Computed values

Ag(001) on GeO2(101) (rutile structure) by r2SCAN+rVV10 with HSE06 band edges → n-type Schottky barrier height 1.01 eV
PdTe₂/1L WSSe (S side down) by r2SCAN+rVV10 with HSE06 band edges (remark: this method failed a lab check: a barrier's change between two contacts, against spectra) → n-type Schottky barrier height 0.78 eV, p-type Schottky barrier height 1.15 eV
interface between TaN and GaAs (001) by r2SCAN with HSE06 band edges (remark: this method failed a lab check: a barrier's change between two contacts on one III–V crystal; this method failed a lab check: a barrier's change between two nitrides or other such compounds on Si or Ge) → n-type Schottky barrier height 0.80 eV, p-type Schottky barrier height 0.43 eV
Si/a-Y₀.₇Zr₀.₃O₁.₄₁N₀.₁₆ interface by r2SCAN with hybrid band edges (remark: a learned potential made the glass; this method failed its lab check) → conduction band offset (barrier for electrons) 1.477 eV, valence band offset (barrier for holes) 2.247 eV